Cs2SrZn2Se4 (space group C2/m, monoclinic) / GGA-PBEsol / bulk modulus: 25 GPa